Calculated properties

When C on N's site next to a vacancy of N in BN (F-43m) (charge -1, spin 1/2, about Cs symmetry, nucleus: B with 4 N at 1.54 to 1.57 Å, 5.16 Å from the atom with the most spin, mean of 2 alike) is calculated with PBEsol on HSE06 geometries, the ¹¹B isotropic HFCC is 8.20 MHz, the b(¹¹B) (A∥ = a + 2b) is 1.12 MHz, the CQ(¹¹B) is -0.29 MHz and the atomic spin population (Voronoi partitioning) is 0.009 electrons.